DFT results

compound, space group, theory, calculated least direct gap [eV]
KZnHTe, No. 186, r²SCAN+rVV10, 2.58